Relaxed structures from a DFT study of interstitial Ta in B4C (Cm)

They can include metastable forms and reference structures, such as a clean host or a free molecule. Learned potentials proposed many of the starting structures, and made any amorphous part.

A periodic cell (B96C24Ta, charge +4, net moment 1 μB), relaxed in r2SCAN with forces of up to 0.51 eV/Å left:
121
Lattice="-4.8622 0 8.8409 -8.7521 -5.594 -0.0004 8.7521 -5.594 0.0004" pbc="T T T"
B 0.872 -9.733 0.517
B -3.515 -6.959 0.504
B 0.865 -7.048 0.512
B 5.094 -6.905 0.493
B -3.585 -4.254 0.486
B 0.904 -4.194 0.523
B 5.236 -4.223 0.506
B 0.869 -1.412 0.569
B -2.191 -1.775 1.196
B -2.008 -9.276 1.319
B -2.01 -7.493 1.321
B 2.354 -6.531 1.336
B -6.303 -6.443 1.32
B -6.384 -4.673 1.34
B 2.424 -4.741 1.322
B -2.149 -3.719 1.261
B -0.77 -0.733 1.293
B -0.577 -10.225 1.405
B -4.936 -7.48 1.422
B 3.739 -7.504 1.428
B -0.583 -6.538 1.426
B -0.571 -4.787 1.411
B -4.991 -3.7 1.431
B 3.808 -3.706 1.43
Ta -0.47 -2.694 2.199
B 0.929 -9.771 2.273
B 0.927 -7.057 2.275
B -3.431 -6.968 2.254
B 5.23 -6.944 2.27
B 1.077 -4.252 2.316
B -3.489 -4.238 2.266
B 5.322 -4.213 2.254
B -7.493 -7.046 2.37
B -2.551 -8.388 2.774
B 1.845 -5.661 2.805
B -6.9 -5.555 2.803
B -2.624 -2.788 2.816
B -4.329 -8.389 2.899
B -8.752 -5.643 2.897
B 0.02 -5.644 2.924
B -4.396 -2.791 2.923
C 1.061 -8.414 3.101
C -3.307 -5.596 3.074
C 5.436 -5.584 3.077
C 1.268 -2.858 3.192
B -0.281 -8.41 3.592
B -4.643 -5.59 3.57
B 4.104 -5.589 3.578
C -1.625 -8.392 4.072
C -5.973 -5.576 4.097
C 2.77 -5.612 4.094
C -1.502 -2.781 4.109
B -6.637 -8.409 4.445
C -4.988 -8.385 4.419
B 1.932 -8.397 4.421
C -9.482 -5.592 4.378
B -2.457 -5.599 4.4
C -0.724 -5.618 4.379
B 6.287 -5.59 4.405
C -5.091 -2.796 4.414
B 0.159 -2.873 4.473
B -1.582 -9.751 4.929
B -1.577 -7.037 4.928
B -1.601 -4.167 4.931
B -1.605 -1.415 4.944
B 2.808 -6.966 4.955
B -5.898 -6.922 4.951
B 2.85 -4.279 4.962
B -5.94 -4.225 4.957
B -8.856 -6.491 5.713
B -0.055 -6.501 5.744
B -8.812 -4.691 5.744
B -0.103 -4.692 5.694
B -3.016 -10.285 5.85
B -4.422 -9.302 5.773
B -7.392 -7.496 5.798
B -4.42 -7.482 5.774
B 1.358 -7.48 5.839
B -3.011 -6.494 5.848
B -3.033 -4.683 5.848
B -7.396 -3.707 5.845
B -4.443 -3.698 5.786
B 1.377 -3.69 5.819
B -4.444 -1.899 5.784
B -3.036 -0.906 5.853
B -1.496 -9.769 6.676
B -5.869 -6.956 6.7
B -1.486 -7.01 6.671
B 2.866 -6.967 6.702
B -5.885 -4.216 6.702
B -1.525 -4.163 6.686
B 2.883 -4.232 6.703
B -1.523 -1.424 6.691
B -5.021 -8.392 7.218
B -9.375 -5.605 7.193
B -0.616 -5.569 7.183
B -5.019 -2.795 7.234
B -6.819 -8.392 7.317
B -11.171 -5.6 7.313
B -2.411 -5.594 7.304
B -6.829 -2.792 7.306
C -1.396 -8.388 7.485
C -5.753 -5.591 7.523
C 2.995 -5.587 7.513
C -1.403 -2.797 7.511
B -2.741 -8.39 7.954
B -7.104 -5.594 7.98
B 1.661 -5.618 8.042
B -2.74 -2.779 8.026
C -4.068 -8.388 8.493
C -8.445 -5.603 8.48
C 0.292 -5.573 8.477
C -4.087 -2.793 8.56
B -4.85 -11.142 8.797
C -7.532 -8.386 8.792
B -0.564 -8.388 8.814
C -11.888 -5.592 8.811
B -4.856 -5.621 8.818
C -3.12 -5.615 8.804
C -7.616 -2.795 8.755
B -0.512 -2.796 8.827

A periodic cell (B96C24Ta, charge +4, net moment 1 μB), relaxed in r2SCAN with forces of up to 0.39 eV/Å left:
121
Lattice="-4.8622 0 8.8409 -8.7521 -5.594 -0.0004 8.7521 -5.594 0.0004" pbc="T T T"
B 0.879 -9.735 0.503
B 0.886 -7.058 0.499
B -3.504 -6.964 0.496
B 5.162 -6.919 0.489
B -3.594 -4.27 0.489
B 0.928 -4.206 0.493
B 5.25 -4.227 0.497
B 0.931 -1.402 0.502
B -2.159 -3.754 1.247
B -1.997 -9.29 1.316
B -1.995 -7.504 1.309
B 2.372 -6.535 1.32
B -6.311 -6.449 1.304
B -6.378 -4.661 1.32
B 2.442 -4.746 1.303
B -2.162 -1.841 1.274
B -0.564 -10.241 1.417
B -4.932 -7.481 1.414
B 3.766 -7.492 1.424
B -0.567 -6.548 1.405
B -0.559 -4.82 1.366
B -4.986 -3.694 1.421
B 3.819 -3.707 1.415
B -0.564 -0.791 1.392
B -3.42 -6.972 2.244
B 5.33 -4.216 2.245
B 0.949 -9.739 2.264
B -7.625 -6.95 2.291
B 0.949 -7.044 2.26
B 5.241 -6.937 2.27
B -3.496 -4.244 2.269
B 1.125 -4.245 2.282
Ta -0.498 -2.805 2.257
B -2.54 -8.391 2.763
B 1.86 -5.655 2.791
B -6.891 -5.538 2.796
B -2.644 -2.783 2.836
B -4.319 -8.39 2.885
B -8.722 -5.57 2.918
B 0.032 -5.613 2.91
B -4.396 -2.801 2.919
C 1.076 -8.391 3.094
C -3.301 -5.604 3.071
C 5.449 -5.581 3.077
C 1.256 -2.797 3.164
B -0.267 -8.391 3.581
B -4.633 -5.595 3.571
B 4.115 -5.591 3.571
C -1.612 -8.39 4.06
C -5.966 -5.571 4.086
C 2.781 -5.615 4.084
C -1.527 -2.795 4.14
B -6.627 -8.388 4.409
C -4.981 -8.388 4.402
B 1.941 -8.391 4.417
C -9.468 -5.576 4.379
B -2.45 -5.603 4.397
C -0.717 -5.61 4.371
B 6.3 -5.583 4.402
C -5.085 -2.796 4.408
B 0.164 -2.833 4.459
B -1.568 -9.743 4.923
B -1.564 -7.036 4.919
B 2.819 -6.964 4.949
B -5.893 -6.916 4.939
B 2.86 -4.27 4.935
B -5.931 -4.222 4.949
B -1.614 -4.171 4.945
B -1.609 -1.415 4.941
B -8.849 -6.488 5.701
B -0.045 -6.502 5.736
B -8.8 -4.684 5.739
B -0.102 -4.697 5.686
B -3.002 -10.275 5.844
B -4.415 -9.302 5.76
B -7.384 -7.491 5.786
B -4.413 -7.484 5.762
B 1.37 -7.479 5.838
B -3 -6.503 5.843
B -7.385 -3.704 5.841
B -4.433 -3.698 5.778
B 1.373 -3.683 5.784
B -4.432 -1.897 5.775
B -3.028 -4.695 5.851
B -3.027 -0.895 5.852
B -1.481 -9.762 6.669
B -5.862 -6.957 6.688
B -1.473 -7.016 6.665
B 2.879 -6.969 6.695
B -5.874 -4.216 6.693
B -1.513 -4.173 6.685
B 2.889 -4.234 6.684
B -1.511 -1.419 6.682
B -5.017 -8.393 7.203
B -9.362 -5.603 7.184
B -0.604 -5.579 7.179
B -5.003 -2.796 7.223
B -6.812 -8.389 7.301
B -11.152 -5.583 7.302
B -2.396 -5.605 7.299
B -6.809 -2.795 7.306
C -1.378 -8.386 7.486
C -5.741 -5.594 7.509
C 3.014 -5.593 7.513
C -1.374 -2.796 7.495
B -2.728 -8.396 7.943
B -7.09 -5.597 7.974
B 1.665 -5.593 7.974
B -2.714 -2.797 7.991
C -4.06 -8.397 8.475
C -8.433 -5.608 8.472
C 0.321 -5.58 8.472
C -4.054 -2.799 8.532
B -4.838 -11.163 8.805
C -7.519 -8.392 8.782
B -0.541 -8.392 8.81
C -11.855 -5.568 8.79
B -4.832 -5.633 8.795
C -3.1 -5.624 8.783
C -7.594 -2.791 8.759
B -0.499 -2.798 8.817

A periodic cell (B96C24Ta, charge +3), relaxed in r2SCAN with forces of up to 0.41 eV/Å left:
121
Lattice="-4.8622 0 8.8409 -8.7521 -5.594 -0.0004 8.7521 -5.594 0.0004" pbc="T T T"
B -0.005 -5.593 0.004
B 4.378 -2.829 0.011
B 0.933 -9.737 0.476
B 0.879 -7.016 0.504
B 5.292 -6.919 0.528
B 0.87 -4.157 0.542
B 5.255 -4.245 0.533
B 0.998 -1.422 0.511
B -3.484 -6.994 0.56
Ta -5.65 -5.429 0.601
B -3.465 -4.176 0.555
B -1.993 -9.306 1.324
B -1.97 -7.504 1.342
B 2.402 -6.466 1.331
B -1.968 -1.902 1.335
B -0.618 -10.333 1.405
B 3.859 -7.386 1.432
B -0.56 -6.524 1.433
B 2.386 -4.692 1.361
B -1.97 -3.709 1.378
B -0.564 -0.931 1.423
B -4.869 -7.589 1.547
B -0.561 -4.714 1.456
B 3.836 -3.745 1.458
B -4.862 -3.514 1.557
B -6.403 -6.91 1.708
B -6.501 -3.862 1.907
B 0.965 -7.019 2.25
B -3.39 -9.823 2.286
B -3.368 -6.989 2.322
B 5.372 -6.938 2.282
B -7.983 -4.3 2.297
B -3.386 -4.194 2.331
B 0.946 -4.207 2.293
B 0.881 -1.531 2.348
B -2.462 -8.408 2.796
B -6.87 -5.636 2.82
B 1.838 -5.607 2.806
B -2.502 -2.772 2.807
C 1.352 -8.479 2.947
B -8.767 -5.685 2.918
B 0.038 -5.625 2.934
B -4.267 -8.422 2.974
B -4.262 -2.744 2.981
C -3.305 -5.592 3.112
C 5.484 -5.587 3.092
C 1.039 -2.891 3.167
B -0.08 -8.423 3.343
B 4.138 -5.588 3.581
B -4.621 -5.615 3.684
B -0.28 -2.866 3.663
C -1.399 -8.388 4.007
C -5.98 -5.601 4.134
C 2.794 -5.603 4.08
C -1.622 -2.802 4.111
C -5.064 -8.4 4.414
B -11.152 -5.587 4.387
C -9.442 -5.623 4.395
B -2.416 -5.607 4.429
C -0.688 -5.601 4.408
B -6.759 -2.826 4.429
C -5.031 -2.791 4.428
B 1.956 -2.819 4.436
B -1.48 -9.738 4.879
B -1.507 -7.048 4.918
B 2.826 -6.957 4.94
B -1.553 -1.446 4.938
B -5.941 -6.969 4.969
B -5.911 -4.249 4.979
B -1.565 -4.165 4.963
B 2.826 -4.247 4.95
B -2.972 -10.218 5.749
B -4.424 -9.289 5.758
B -4.427 -7.496 5.774
B 1.367 -7.496 5.822
B -8.803 -6.527 5.773
B -2.989 -6.53 5.842
B -0.039 -6.496 5.771
B -8.78 -4.704 5.75
B -0.043 -4.698 5.776
B -7.371 -3.717 5.849
B -4.409 -3.708 5.793
B -4.422 -1.896 5.769
B -3.001 -0.913 5.784
B -7.379 -7.502 5.864
B -2.997 -4.702 5.863
B 1.38 -3.714 5.862
B -1.471 -9.729 6.635
B -5.875 -6.976 6.71
B -1.479 -7.025 6.686
B 2.875 -6.983 6.677
B -5.862 -4.222 6.714
B -1.485 -4.177 6.703
B 2.893 -4.228 6.689
B -1.503 -1.439 6.674
B -11.268 -5.553 7.149
B -4.996 -8.396 7.215
B -9.383 -5.591 7.172
B -0.625 -5.598 7.218
B -4.987 -2.793 7.225
B -6.785 -8.404 7.322
B -2.409 -5.605 7.323
B -6.787 -2.801 7.31
C -1.353 -8.398 7.531
C -5.774 -5.598 7.545
C 2.912 -5.613 7.474
C -1.367 -2.792 7.537
B 1.58 -5.581 7.937
B -2.719 -8.339 7.957
B -7.119 -5.6 8.022
B -2.719 -2.849 7.985
C -12.207 -5.525 8.444
C -4.051 -8.368 8.496
C -8.468 -5.58 8.543
C 0.294 -5.583 8.521
C -4.043 -2.801 8.517
B 3.791 -5.631 8.748
C -7.511 -8.408 8.807
B -0.466 -8.323 8.838
C -3.132 -5.589 8.811
C -7.505 -2.776 8.809

A periodic cell (B96C24Ta, charge +3, net moment 2 μB), relaxed in r2SCAN with forces of up to 0.40 eV/Å left:
121
Lattice="-4.8622 0 8.8409 -8.7521 -5.594 -0.0004 8.7521 -5.594 0.0004" pbc="T T T"
B 0.01 -5.597 0.009
B 0.981 -9.751 0.505
B -3.45 -7.002 0.542
B 0.882 -7.031 0.531
B 5.271 -6.935 0.528
Ta -5.56 -5.616 0.521
B 5.274 -4.258 0.526
B -3.448 -4.19 0.543
B 0.88 -4.162 0.532
B 0.981 -1.438 0.504
B -1.979 -9.299 1.337
B 2.395 -4.707 1.348
B -1.98 -1.891 1.336
B -0.576 -10.293 1.429
B -1.96 -7.497 1.364
B 3.837 -7.43 1.439
B -0.554 -6.499 1.445
B 2.394 -6.488 1.35
B -0.554 -4.689 1.442
B 3.838 -3.761 1.437
B -1.96 -3.697 1.364
B -0.583 -0.888 1.427
B -4.86 -7.613 1.523
B -4.86 -3.576 1.526
B -6.419 -4.177 1.74
B -6.426 -7.022 1.752
B 0.841 -9.738 2.331
B -3.379 -6.985 2.316
B 0.96 -6.998 2.28
B 5.354 -6.954 2.281
B -3.376 -4.205 2.317
B 0.96 -4.186 2.278
B 5.353 -4.237 2.279
B 0.829 -1.442 2.327
B -2.509 -8.41 2.799
B -6.841 -5.594 2.783
B 1.839 -5.592 2.804
B -2.502 -2.779 2.802
B -8.758 -5.59 2.901
B 0.036 -5.592 2.925
B -4.285 -8.427 2.962
B -4.283 -2.765 2.966
C 1.1 -8.337 3.133
C -3.303 -5.596 3.109
C 5.467 -5.595 3.088
C 1.112 -2.838 3.117
B -0.246 -8.362 3.578
B 4.124 -5.595 3.588
B -0.232 -2.826 3.582
B -4.611 -5.594 3.699
C -1.581 -8.387 4.081
C -5.976 -5.595 4.122
C 2.784 -5.594 4.088
C -1.571 -2.806 4.08
B -6.785 -8.397 4.436
C -5.055 -8.402 4.414
C -9.44 -5.594 4.384
B -2.417 -5.597 4.431
C -0.691 -5.596 4.407
B -6.787 -2.794 4.44
C -5.059 -2.791 4.415
B -2.406 -0.004 4.381
B -1.534 -9.746 4.913
B -1.531 -1.446 4.91
B -5.929 -6.959 4.966
B -1.554 -7.033 4.951
B 2.823 -6.949 4.952
B -5.928 -4.232 4.966
B -1.555 -4.16 4.953
B 2.825 -4.242 4.95
B -8.791 -6.512 5.749
B -8.79 -4.685 5.748
B -2.991 -10.254 5.769
B -4.424 -9.295 5.763
B -4.419 -7.499 5.775
B -0.046 -6.5 5.775
B -0.046 -4.698 5.772
B -4.42 -3.699 5.779
B -4.423 -1.9 5.762
B -2.99 -0.941 5.769
B -7.371 -7.489 5.857
B 1.377 -7.485 5.856
B -3.002 -6.505 5.861
B -3.002 -4.685 5.859
B -7.371 -3.7 5.861
B 1.374 -3.706 5.855
B -1.485 -9.745 6.655
B -5.859 -6.976 6.707
B -1.488 -7.019 6.697
B 2.888 -6.97 6.69
B -5.86 -4.216 6.708
B -1.488 -4.174 6.698
B 2.889 -4.221 6.689
B -1.485 -1.45 6.652
B -11.274 -5.598 7.146
B -4.984 -8.399 7.221
B -9.355 -5.598 7.151
B -0.629 -5.596 7.219
B -4.984 -2.791 7.222
B -6.778 -8.399 7.321
B -2.414 -5.596 7.332
B -6.778 -2.793 7.324
C -1.355 -8.404 7.527
C -5.727 -5.597 7.531
C 2.918 -5.594 7.487
C -1.357 -2.791 7.527
B 1.583 -5.593 7.944
B -2.712 -8.333 7.968
B -7.069 -5.596 7.984
B -2.714 -2.862 7.967
C -4.036 -8.383 8.508
C -12.19 -5.6 8.456
C -8.411 -5.596 8.509
C 0.291 -5.597 8.521
C -4.036 -2.808 8.509
C -7.499 -8.412 8.81
B -0.471 -8.35 8.836
C -3.125 -5.595 8.823
B 3.809 -5.595 8.759
C -7.5 -2.779 8.81
B -0.469 -2.845 8.833

A periodic cell (B96C24Ta, charge +1), relaxed in r2SCAN with forces of up to 0.40 eV/Å left:
121
Lattice="-4.8622 0 8.8409 -8.7521 -5.594 -0.0004 8.7521 -5.594 0.0004" pbc="T T T"
B -4.399 -2.822 0.011
C -2.644 -2.834 0.007
B 0.936 -9.777 0.523
B 0.86 -7.038 0.516
B 5.242 -7.033 0.53
B -3.636 -6.841 0.519
B 4.886 -4.471 0.52
B -3.502 -4.222 0.514
B 0.852 -4.186 0.507
B 0.882 -1.475 0.514
B -1.9 -7.546 1.267
B -6.345 -6.541 1.323
B 2.363 -6.529 1.341
B -6.307 -4.746 1.317
B 2.334 -4.731 1.343
B -4.933 -7.532 1.426
B 3.792 -7.504 1.439
B -0.568 -6.489 1.437
B -0.586 -4.701 1.421
B 3.755 -3.775 1.435
B -4.93 -3.724 1.433
B -1.997 -3.717 1.355
B -2 -1.921 1.363
B -0.553 -0.951 1.448
B -0.414 -10.35 1.565
B -1.581 -9.196 1.902
B 5.458 -4.277 2.197
B 0.927 -7.062 2.27
B -3.426 -7.001 2.263
B -7.667 -4.194 2.272
B -3.425 -4.235 2.273
B 0.92 -4.209 2.257
B 0.978 -1.466 2.26
B -3.442 -1.399 2.282
B -6.867 -5.633 2.769
B 1.805 -5.63 2.782
B -2.564 -2.812 2.804
B -4.362 -8.412 2.85
B -2.589 -8.381 2.947
B -8.642 -5.664 2.937
B 0.017 -5.617 2.9
B -4.371 -2.815 2.914
C 0.956 -8.442 3.087
C -3.271 -5.623 3.083
C 5.47 -5.612 3.089
C 1.079 -2.836 3.058
B -0.57 -8.596 3.228
B -4.609 -5.575 3.548
B -0.263 -2.824 3.545
B 4.122 -5.609 3.555
C -5.945 -5.567 4.055
C 2.774 -5.614 4.063
C -1.594 -2.799 4.075
C -1.666 -8.345 4.209
C -5.057 -8.402 4.326
B 1.965 -2.802 4.344
B 1.825 -8.393 4.409
C -9.426 -5.588 4.399
B -2.415 -5.596 4.412
C -0.696 -5.596 4.391
C -5.129 -2.8 4.395
B -2.414 -0.012 4.412
B -5.873 -6.95 4.85
B 2.799 -6.977 4.923
B -5.987 -4.224 4.949
B -1.565 -4.152 4.937
B 2.822 -4.237 4.885
B -1.538 -1.442 4.937
B -1.567 -9.742 4.959
B -1.547 -7.023 4.975
B -4.393 -9.294 5.711
B -4.365 -7.497 5.676
B -7.34 -7.436 5.705
B -4.422 -1.934 5.741
B -2.999 -10.308 5.838
B -8.785 -6.474 5.75
B -2.983 -6.491 5.838
B -0.072 -6.458 5.762
B -8.813 -4.686 5.779
B -3.019 -4.682 5.841
B -0.064 -4.672 5.755
B -4.466 -3.72 5.776
B 1.376 -3.675 5.788
B -2.995 -0.931 5.839
B 1.353 -7.451 5.894
B -7.417 -3.699 5.884
B -5.748 -6.914 6.564
B 2.946 -4.232 6.596
B -1.5 -9.775 6.695
B -1.504 -7.013 6.7
B -5.909 -4.271 6.722
B -1.506 -4.165 6.687
B -5.842 -1.391 6.687
B -1.472 -1.43 6.685
B -4.943 -8.37 7.131
B -6.756 -8.196 7.109
B -9.362 -5.589 7.22
B -0.657 -5.605 7.192
B -4.997 -2.832 7.219
B -11.16 -5.616 7.303
B -2.436 -5.592 7.32
B -6.794 -2.85 7.373
C -1.365 -8.394 7.52
B 1.554 -6.118 7.538
C -5.824 -5.651 7.512
C 3.016 -5.572 7.483
C -1.332 -2.801 7.512
B -2.708 -8.393 7.992
B -2.672 -2.809 7.996
B -7.172 -6.108 8.088
C 0.352 -5.765 8.415
C -4.058 -8.406 8.486
C -7.42 -7.744 8.527
C -8.477 -5.524 8.537
C -4.027 -2.82 8.485
B -9.095 -8.439 8.749
Ta -6.818 -9.716 8.774
C -11.868 -5.611 8.793
B -4.904 -5.619 8.81
C -3.157 -5.613 8.801
B -4.846 -0.044 8.823

A periodic cell (B96C24Ta, charge +1), relaxed in r2SCAN with forces of up to 0.35 eV/Å left:
121
Lattice="-4.8622 0 8.8409 -8.7521 -5.594 -0.0004 8.7521 -5.594 0.0004" pbc="T T T"
B -4.382 -2.796 0.017
B 0.835 -9.717 0.519
B 0.837 -7.066 0.524
B 5.245 -6.959 0.538
B -3.504 -4.225 0.535
B 0.872 -4.194 0.5
B 0.886 -1.41 0.487
B -3.618 -6.918 0.561
B 5.101 -4.271 0.579
Ta 2.944 -2.801 0.737
B -2.002 -9.276 1.321
B -1.989 -7.515 1.317
B -1.997 -3.692 1.331
B -1.996 -1.903 1.33
B -0.6 -10.27 1.422
B 2.326 -6.609 1.382
B -0.597 -6.514 1.43
B -6.436 -6.293 1.406
B 2.309 -4.896 1.413
B -0.582 -4.683 1.422
B -6.427 -4.58 1.373
B -0.577 -0.915 1.418
B 3.81 -7.492 1.468
B -4.943 -3.692 1.468
B -4.91 -6.911 1.856
B 3.829 -4.279 1.873
B 0.88 -9.732 2.289
B -7.834 -6.982 2.283
B 0.88 -7.049 2.295
B 5.341 -6.964 2.297
B -3.301 -6.845 2.312
B 5.449 -4.339 2.309
B -3.412 -4.218 2.294
B 0.909 -4.208 2.291
B -2.579 -8.391 2.769
B -2.539 -2.795 2.796
B -4.467 -8.397 2.882
B 1.731 -5.652 2.872
B -8.778 -5.574 2.91
B -0.03 -5.615 2.915
B -7.014 -5.532 2.862
B -4.327 -2.794 2.927
C 1.039 -8.393 3.142
C -3.197 -5.543 3.147
C 1.103 -2.797 3.071
B -4.665 -5.805 3.198
C 5.543 -5.64 3.154
B 4.075 -5.376 3.213
B -0.304 -8.395 3.607
B -0.242 -2.793 3.566
C -5.936 -5.579 4.028
C 2.806 -5.606 4.041
C -1.652 -8.389 4.084
C -1.578 -2.794 4.088
B -6.79 -8.389 4.416
C -5.067 -8.387 4.399
C -9.462 -5.586 4.408
C -0.713 -5.596 4.411
B -6.78 -2.798 4.423
C -5.053 -2.791 4.397
B -2.425 -5.56 4.455
B -2.429 -0.029 4.455
B -5.923 -6.926 4.91
B 2.851 -6.929 4.92
B -5.893 -4.259 4.915
B 2.828 -4.257 4.917
B -1.521 -4.163 4.941
B -1.531 -1.428 4.943
B -1.573 -9.752 4.953
B -1.574 -7.026 4.954
B -4.415 -9.296 5.749
B -4.414 -7.484 5.741
B -7.36 -7.471 5.827
B 1.4 -7.478 5.843
B -8.782 -6.48 5.758
B -0.039 -6.507 5.77
B -8.791 -4.682 5.764
B -0.024 -4.706 5.759
B -7.349 -3.711 5.845
B -4.427 -3.689 5.764
B 1.392 -3.704 5.834
B -4.427 -1.893 5.76
B -3.004 -10.282 5.863
B -3.005 -6.493 5.87
B -2.993 -4.662 5.887
B -2.997 -0.916 5.88
B -1.481 -9.753 6.696
B -10.236 -6.984 6.67
B -5.842 -6.956 6.661
B -1.477 -7.028 6.697
B 2.895 -6.958 6.691
B -5.852 -4.226 6.689
B -1.473 -4.198 6.671
B 2.906 -4.221 6.668
B -4.965 -8.386 7.169
B -9.355 -5.572 7.216
B -0.601 -5.615 7.219
B -5.002 -2.794 7.211
B -6.717 -8.376 7.276
B -11.152 -5.561 7.336
B -2.396 -5.633 7.347
B -6.788 -2.795 7.323
B -2.758 -2.874 7.42
C -1.284 -2.79 7.423
C -1.363 -8.391 7.536
C -5.738 -5.6 7.515
C 3.005 -5.585 7.516
B -2.714 -8.393 7.991
B -7.081 -5.599 8.009
B 1.666 -5.577 8.021
C -3.929 -2.811 8.445
B -8.915 -8.397 8.506
C -4.061 -8.389 8.482
C -8.426 -5.579 8.511
C 0.32 -5.599 8.517
C -7.42 -8.357 8.742
B -4.875 -11.164 8.826
C -3.145 -5.669 8.826
B -4.875 -5.623 8.83
C -11.899 -5.521 8.817
C -7.515 -2.794 8.812

A periodic cell (B96C24Ta, net moment 1 μB), relaxed in r2SCAN with forces of up to 0.43 eV/Å left:
121
Lattice="-4.8622 0 8.8409 -8.7521 -5.594 -0.0004 8.7521 -5.594 0.0004" pbc="T T T"
B -4.35 -8.34 0.037
B -8.719 -5.579 0.012
B 0.043 -5.575 0
B -4.355 -2.819 0.04
B 0.913 -9.714 0.513
B 0.901 -7.04 0.503
B -3.448 -6.944 0.529
B 5.251 -6.943 0.536
B -3.45 -4.214 0.528
B 5.257 -4.213 0.533
B 0.91 -4.109 0.489
B 0.923 -1.441 0.505
B -1.949 -7.483 1.348
B -6.361 -6.478 1.346
B 2.417 -6.49 1.329
B -6.362 -4.682 1.343
B 2.425 -4.671 1.312
B -1.948 -3.669 1.343
B -0.531 -10.262 1.435
B -1.965 -9.286 1.355
B -0.525 -6.479 1.422
B -0.519 -4.656 1.41
B 3.829 -3.68 1.445
B -1.966 -1.872 1.353
B -0.529 -0.896 1.436
B 3.825 -7.48 1.451
B -4.924 -7.443 1.462
B -4.922 -3.717 1.47
B 0.987 -6.999 2.248
B 1.006 -4.138 2.23
B -3.404 -9.809 2.276
B 0.962 -9.74 2.282
B -7.784 -7.008 2.279
B -3.405 -6.976 2.26
B 5.345 -6.943 2.279
B -3.399 -4.183 2.264
B 1.883 -5.57 2.736
B -2.529 -8.4 2.802
B -6.921 -5.577 2.795
B -2.529 -2.76 2.805
B -4.324 -8.409 2.923
B -8.711 -5.578 2.914
B 0.146 -5.547 2.856
B -4.324 -2.748 2.926
B -4.6 -5.563 3.042
C -3.138 -5.579 3.033
C 1.065 -8.363 3.103
C 5.463 -5.58 3.118
C 1.083 -2.79 3.099
B -0.269 -8.313 3.641
B 4.116 -5.574 3.58
B -0.257 -2.836 3.617
C -5.818 -5.574 4.015
C -1.627 -8.388 4.108
B -1.996 -5.612 4.123
C 2.768 -5.571 4.065
C -1.61 -2.771 4.1
C -0.465 -5.501 4.315
C -5.07 -8.446 4.406
B 1.951 -8.352 4.407
B -11.171 -5.581 4.444
C -9.444 -5.578 4.399
B 1.956 -2.801 4.41
C -5.076 -2.704 4.402
B -5.89 -6.967 4.916
B 2.793 -6.903 4.942
B -5.889 -4.185 4.912
B 2.797 -4.246 4.947
B -1.546 -9.746 4.963
B -1.787 -7.094 5.044
B -1.701 -4.099 5.009
B -1.542 -1.417 4.961
Ta -3.771 -5.581 5.182
B -0.062 -6.48 5.673
B -0.031 -4.668 5.688
B -4.463 -9.383 5.802
B -4.48 -7.667 5.838
B -7.365 -7.452 5.839
B 1.352 -7.458 5.836
B -8.788 -6.474 5.757
B -8.788 -4.684 5.756
B -7.365 -3.698 5.839
B -4.47 -3.487 5.829
B -4.468 -1.772 5.798
B -2.981 -10.275 5.893
B 1.363 -3.687 5.852
B -2.982 -0.881 5.894
B -2.973 -7.079 6.342
B -2.956 -4.086 6.323
B -1.452 -9.745 6.727
B -1.306 -7.118 6.718
B -10.201 -7.004 6.724
B -5.879 -6.986 6.713
B 2.837 -6.918 6.712
B -5.871 -4.166 6.707
B 2.842 -4.23 6.716
B -1.299 -4.035 6.721
B -9.331 -5.577 7.221
B -0.636 -5.58 7.19
B -6.818 -8.389 7.335
B -5.059 -8.431 7.297
B -2.488 -5.588 7.315
B -6.818 -2.762 7.33
B -5.054 -2.716 7.286
B -11.121 -5.577 7.353
C -5.684 -5.575 7.498
C -1.254 -8.42 7.584
C 2.993 -5.575 7.566
B -2.71 -3.008 7.641
C -1.237 -2.735 7.577
B -2.728 -8.135 7.664
B -7.029 -5.579 7.989
B 1.644 -5.583 8.016
C -3.995 -8.397 8.479
C -8.365 -5.578 8.512
C 0.304 -5.58 8.507
C -3.981 -2.755 8.46
C -7.498 -8.376 8.834
C -11.852 -5.575 8.823
C -3.093 -5.575 8.821
C -7.499 -2.775 8.833
